When the complex formed by Y on the Hf site and Zr on the Hf site in m-HfO$_2$ is calculated with HSE06, the binding energy (positive if they attract) (Y_Hf(0) + Zr_Hf(0) → Y_Hf–Zr_Hf(0)) is 0.01 eV and the binding energy (positive if they attract) (Y_Hf(-1) + Zr_Hf(0) → Y_Hf–Zr_Hf(-1)) is 0.02 eV.